| Crystal | Space group | Case | Functional | Average outward displacement of the defect's nearest neighbors [Å] | Displacement d_max of the most displaced host atom [Å] |
|---|---|---|---|---|---|
| SnGeS₄ | P3m1 | neutral Sn vacancy, 24 atoms/cell | r²SCAN+D3(BJ) | -0.245 | 1.184 |
| Al₂Li₃Pd₃ | Pmm2 | neutral Al vacancy (site 1 of 2), 32 atoms/cell | GGA-PBE | -0.040 | 0.273 |
| HfTaN2 | P-6m2 | neutral Ta vacancy, 36-atom cell | GGA-PBE | 0.110 | 0.130 |
| fluorite calcium fluoride | - | neutral F vacancy, 24 atoms/cell | GGA-PBE | 0.017 | 0.023 |
| In₂SeS | P1 | neutral S vacancy (site 1 of 4), 32 atoms/cell | PBE+D3(BJ) | -0.281 | 0.455 |
| Hf₂Si₂PI | P4mm | neutral I vacancy, 24 atoms/cell | GGA-PBE | -0.057 | 0.067 |
| anatase TiO2 | I41/amd | neutral O vacancy, 30-atom cell | GGA-PBEsol | 0.239 | 0.280 |
| ZrHfCN | P4/mmm | neutral N vacancy, 32 atoms/cell | GGA-PBEsol | 0.085 | 0.108 |